DFT results

crystal; space group; case; expt.; functional; remark; result
Au3In4Sn2; P-3m1, No. 164; ε_[0001] = +2.25%, uniaxial; -; r2SCAN+SOC; -; density of states within about 0.2 eV of the Fermi level 0.325 states/eV per atom
PtNiTe2; P-3m1; -0.75% uniaxial strain along [1-100]; -; DFT (LDA); -; density of states within about 0.2 eV of the Fermi level 0.639 states/eV per atom
Sr2TiMoO6; I4/m, No. 87; -; -; DFT (LDA); -; "density of states within about 0.2 eV of the Fermi level 0.303 states/eV per atom; largest spin moment on one atom 0.000 μB"
NbSi2; I4/mmm, No. 139; at the lattice parameters of MoSi2; -; DFT-PBEsol; -; "density of states within about 0.2 eV of the Fermi level 0.318 states/eV per atom; mean Fermi velocity 6.810 10⁵ m/s"
rock-salt ThN; Fm-3m; -; -; DFT-PBEsol; -; "density of states within about 0.2 eV of the Fermi level 0.465 states/eV per atom; mean Fermi velocity 7.414 10⁵ m/s; shear modulus (Hill average) 93.71 GPa; Young's modulus (Hill average) 242.0 GPa; elastic constant C11 367.1 GPa; elastic constant C12 106.5 GPa"
EuSiN2; P3m1, No. 156; -; -; r2SCAN+rVV10; doubtful; "density of states within about 0.2 eV of the Fermi level 0.247 states/eV per atom; spin polarisation near the Fermi level 85.11 %"
ZnNiPCl; I-4m2, No. 119; -; -; DFT-PBE; -; density of states within about 0.2 eV of the Fermi level 0.569 states/eV per atom
B2 NiAl; -; (001) plane strained biaxially by +1%, remaining dimensions unchanged; -; revPBE; -; "density of states within about 0.2 eV of the Fermi level 0.439 states/eV per atom; mean Fermi velocity 7.074 10⁵ m/s"
BaPbV2Se6; P-6m2; -; -; DFT-PBEsol; -; "density of states within about 0.2 eV of the Fermi level 0.784 states/eV per atom; spin polarisation near the Fermi level 71.76 %; largest spin moment on one atom 1.089 μB"
L10 NiFe; P4/mmm, No. 123; +1% (001) biaxial strain; unstrained Fe0.5Ni0.5 (alloy, Fm-3m): ordered moment = 2.6 μB (for Fe, neutron diffraction and magnetometry); WC; -; "density of states within about 0.2 eV of the Fermi level 0.659 states/eV per atom; mean Fermi velocity 4.394 10⁵ m/s; spin polarisation near the Fermi level -46.21 %; largest spin moment on one atom 2.627 μB"
CSi3; P3m1, No. 156; +1.2% (0001) biaxial strain; -; DFT-r2SCAN; -; "density of states within about 0.2 eV of the Fermi level 0.097 states/eV per atom; energy relative to the unstrained cell 3.454 meV/atom; mean in-plane stress, positive in tension 3.008 GPa"
Cr4N; P-43m, No. 215; -; -; DFT-PBE; -; density of states within about 0.2 eV of the Fermi level 1.542 states/eV per atom
Heusler NbRu2Al; -; -; -; DFT (LDA); -; density of states within about 0.2 eV of the Fermi level 0.088 states/eV per atom
MgFeO2; R-3m, No. 166; -; -; DFT (LDA); -; "density of states within about 0.2 eV of the Fermi level 0.438 states/eV per atom; mean Fermi velocity 1.955 10⁵ m/s; spin polarisation near the Fermi level -100 %; largest spin moment on one atom 3.516 μB"
SnGeTe2; P4mm, No. 99; -; -; DFT-PBE; -; "density of states within about 0.2 eV of the Fermi level 0.438 states/eV per atom; mean Fermi velocity 5.151 10⁵ m/s"
HfMnGe; P-62m, No. 189; ε_[0001] = +0.75%, uniaxial; -; WC; doubtful: the result may owe much to the strain of another method's geometry; "density of states within about 0.2 eV of the Fermi level 0.936 states/eV per atom; spin polarisation near the Fermi level -42.21 %; largest spin moment on one atom 1.810 μB"